Calculated properties

## tetragonal scandium indium nitride ScInN2 [P4/mmm]
DFT (PBE) results
unit-cell parameter a: 3.247 Å
unit-cell edge length c: 4.646 Å
calculated density: 6.367 g cm⁻³
avg. NN distance rNN: 2.296 Å
distance from nitrogen to the closest atom in its first coordination shell: 2.296 Å
d_max from N to its first coordination shell: 2.323 Å

## Mn2PtNi [P4/mmm]
DFT (PBEsol) results
remark: not the ground state
calculated density: 11.55 g cm⁻³
avg. NN distance rNN: 2.601 Å
unit-cell parameter a: 3.893 Å
unit-cell edge length c: 3.448 Å
avg. NN distance at the Mn site (12 neighbors): 2.651 Å